Calculations on B3As2Sb (I-4m2, no. 119) (+1% biaxial strain in the (001) plane) with DFT (PBEsol) yield a computed band gap of 0.69 eV.